Simulation summary

## Nb6PdW in No. 139
HSE06 hybrid DFT results
elastic constant C33: 288.2 GPa
elastic constant C44: 65.01 GPa
Poisson's ratio (Hill average): 0.352
longitudinal speed of sound in a polycrystal: 5.381 km/s
transverse speed of sound in a polycrystal: 2.574 km/s
elastic Debye temperature: 334.0 K

## CoMo2Ni2Si4 in No. 156
DFT (PBEsol) results
elastic constant C33: 292.9 GPa
elastic constant C44: 108.2 GPa
Poisson's ratio (Hill average): 0.345
longitudinal speed of sound in a polycrystal: 6.590 km/s
transverse speed of sound in a polycrystal: 3.203 km/s
elastic Debye temperature: 447.4 K

## Cs3Cu2I in P4/mmm, on the lattice of Cs3Au2I
r2SCAN meta-GGA results
elastic constant C33: 17.72 GPa
elastic constant C44: 7.02 GPa
Poisson's ratio (Hill average): 0.241
longitudinal speed of sound in a polycrystal: 2.190 km/s
transverse speed of sound in a polycrystal: 1.280 km/s
elastic Debye temperature: 120.9 K

## FeGa3Ir2 in No. 123
HSE06 hybrid DFT results
elastic constant C33: 396.4 GPa
elastic constant C44: 101.4 GPa
Poisson's ratio (Hill average): 0.299
longitudinal speed of sound in a polycrystal: 5.267 km/s
transverse speed of sound in a polycrystal: 2.820 km/s
elastic Debye temperature: 398.6 K

## HfTi4W5 in No. 123
DFT (PBEsol) results
elastic constant C33: 250.5 GPa
elastic constant C44: 46.88 GPa
Poisson's ratio (Hill average): 0.400
longitudinal speed of sound in a polycrystal: 4.364 km/s
transverse speed of sound in a polycrystal: 1.783 km/s
elastic Debye temperature: 238.6 K

## PtCu6 in R-3, on the lattice of NiCu6
r2SCAN meta-GGA results
elastic constant C33: 408.6 GPa
elastic constant C44: 58.94 GPa
Poisson's ratio (Hill average): 0.373
longitudinal speed of sound in a polycrystal: 5.321 km/s
transverse speed of sound in a polycrystal: 2.392 km/s
elastic Debye temperature: 358.4 K

## AlHf2O in No. 194
r2SCAN meta-GGA results
elastic constant C33: 242.6 GPa
elastic constant C44: 110.0 GPa
Poisson's ratio (Hill average): 0.249
longitudinal speed of sound in a polycrystal: 5.181 km/s
transverse speed of sound in a polycrystal: 2.995 km/s
elastic Debye temperature: 398.2 K

## RbRhS2 in R-3m
DFT (PBEsol) results
elastic constant C33: 93.23 GPa
elastic constant C44: 37.94 GPa
Poisson's ratio (Hill average): 0.270
longitudinal speed of sound in a polycrystal: 4.925 km/s
transverse speed of sound in a polycrystal: 2.763 km/s
elastic Debye temperature: 335.1 K

## GaRu8 in No. 139
r2SCAN meta-GGA results
elastic constant C33: 470.6 GPa
elastic constant C44: 187.5 GPa
Poisson's ratio (Hill average): 0.274
longitudinal speed of sound in a polycrystal: 6.443 km/s
transverse speed of sound in a polycrystal: 3.595 km/s
elastic Debye temperature: 498.2 K

## Ba2CdF6 in I4/mmm, on the lattice of Ba2MgF6
DFT (PBEsol) results
elastic constant C33: 87.82 GPa
elastic constant C44: 19.03 GPa
Poisson's ratio (Hill average): 0.369
longitudinal speed of sound in a polycrystal: 4.648 km/s
transverse speed of sound in a polycrystal: 2.119 km/s
elastic Debye temperature: 290.2 K

## Al4CuGe2Lu in No. 166
DFT (PBEsol) results
elastic constant C33: 160.3 GPa
elastic constant C44: 61.71 GPa
Poisson's ratio (Hill average): 0.241
longitudinal speed of sound in a polycrystal: 5.382 km/s
transverse speed of sound in a polycrystal: 3.146 km/s
elastic Debye temperature: 395.5 K

## CaBi2S4 in R-3m
rev-vdW-DF2 results
elastic constant C33: 43.58 GPa
elastic constant C44: 22.69 GPa
Poisson's ratio (Hill average): 0.240
hole mass (harmonic mean over directions): 0.593 m_e

## S8TaW3 in No. 187
GFN1-xTB (tight binding) results
remark: doubtful: it relaxed to a cell whose proportions differ from the given one's by over 8%
elastic constant C33: 86.19 GPa
elastic constant C44: 7.43 GPa
Poisson's ratio (Hill average): 0.293

## Li2NbS4V in No. 187
r2SCAN meta-GGA results
elastic constant C33: 142.4 GPa
elastic constant C44: 50.66 GPa
Poisson's ratio (Hill average): 0.208
longitudinal speed of sound in a polycrystal: 6.569 km/s
transverse speed of sound in a polycrystal: 3.987 km/s
elastic Debye temperature: 528.6 K

## Sc2Ag2Cu2MgIn in P-4m2
DFT (PBEsol) results
elastic constant C33: 116.7 GPa
elastic constant C44: 60.12 GPa
Poisson's ratio (Hill average): 0.328
longitudinal speed of sound in a polycrystal: 4.569 km/s
transverse speed of sound in a polycrystal: 2.311 km/s
elastic Debye temperature: 298.9 K

## CaLuMg6 in No. 187
BEEF-vdW results
elastic constant C33: 78.65 GPa
elastic constant C44: 19.61 GPa
Poisson's ratio (Hill average): 0.334
longitudinal speed of sound in a polycrystal: 4.246 km/s
transverse speed of sound in a polycrystal: 2.121 km/s
elastic Debye temperature: 240.4 K